Calculations on triclinic AsSeS5 (P1) with r²SCAN+rVV10 yield a density of 2.65 g/cm³, an energy above competing phases of 78 meV/atom and a cohesive energy of 3.00 eV/atom. Calculations on rhombohedral LiGdTe2 (R-3m) with r2SCAN meta-GGA yield a density of 5.90 g/cm³, an energy above competing phases of -27 meV/atom and a cohesive energy of 4.05 eV/atom. With r²SCAN+rVV10, we obtain for orthorhombic CrSI (Pmmn) a density of 4.56 g/cm³, an energy above competing phases of 11 meV/atom and a cohesive energy of 3.62 eV/atom. With r2SCAN meta-GGA, we obtain for tetragonal Ag2InGaS4 (I-4) a density of 4.76 g/cm³, an energy above competing phases of 0 meV/atom and a cohesive energy of 3.44 eV/atom.